Crystal  Symmetry  Theory  DOS within ~0.4 eV of EF [states/eV per atom]
Ti11NbNi12Ag6  Amm2  DFT (LDA)  0.886
HfPtSi  P21/m, no. 11  hybrid DFT (HSE06)  0.181